Co2 Nb1 Si1 (space group #225) by DFT-LDA => atomic volume 11.9 Å3/atom
S8 Ta1 W3 (space group #187) by GFN1-xTB (tight binding) (remark: doubtful: it relaxed to a cell whose proportions differ from the given one's by over 8%) => B_0 62 GPa
Ir1 S2 Tl1 (space group #194) by LDA (VWN) => density of states N(E) averaged over approximately E_F ± 0.2 eV 0.264 states/eV per atom
tungsten mononitride (space group #12) by GGA-PBEsol => density 15.31 g/cc, mean nearest-neighbor separation 2.069 Å, unit-cell parameter a 4.087 Å, lattice parameter b 3.930 Å, cell length c 5.457 Å, conventional-cell β 101.6 ° [expt.: WN (phase not stated): density = 15940 kg/m³]